crystal  symmetry  method  volume [Å³/atom]
orthorhombic ordered EuPtAl₂.₅Ga₀.₅  Amm2, orthorhombic  MACE-MPA-0 (machine-learned potential)  20.1
monoclinic Pb₄O₂SeTe  P2/m, monoclinic  GGA-PBE  24.6
orthorhombic ordered Zr₀.₅Ti₀.₅Si₂  Amm2, orthorhombic  MACE-MPA-0 (machine-learned potential)  15.5
tetragonal HfCo₂Si₂  I4/mmm, tetragonal  GGA-PBE  13.5
tetragonal Ga₂PN  P-4m2, tetragonal  GGA-PBE  16.0
orthorhombic Ti₂LaKO₆  Amm2, orthorhombic  GGA-PBE  12.3
hexagonal Al₅W  P6₃22, hexagonal  PET-OMat-S (machine-learned potential)  15.4
monoclinic ordered FeGe₀.₅Si₀.₅  P2₁, monoclinic  GGA-PBE  11.9